Q: What does GW (G₀W₀@PBEsol) give for Tl2Ge2Br3I3 in Cm?
A: The computed lowest direct bandgap is 0.859 eV.